First-principles data

crystal, space group, method, result
Cs3Nb2Cl9, P6_3/mmc, r2SCAN+rVV10, maximum sphere-projected spin moment 0.55 μB
Sc8Fe2In, Imm2, DFT-r2SCAN, maximum sphere-projected spin moment 2.11 μB; energy of the most stable non-altermagnetic spin configuration with respect to the most stable altermagnetic one -14 meV per magnetic atom
Mn2HfTaO8, Cmmm, r2SCAN+U, maximum sphere-projected spin moment 3.07 μB
Cs2TcBr5Cl, I4mm, r2SCAN+rVV10, maximum sphere-projected spin moment 2.09 μB
Ti12CuGa3, P4/mmm, DFT-r2SCAN, maximum sphere-projected spin moment 0.79 μB
RbMnScTe3, Cmcm, r2SCAN+rVV10, maximum sphere-projected spin moment 4.19 μB
CrAl, P4/nmm, DFT-r2SCAN, maximum sphere-projected spin moment 2.14 μB
Cr2GeN, R-3m, DFT-r2SCAN, maximum sphere-projected spin moment 2.32 μB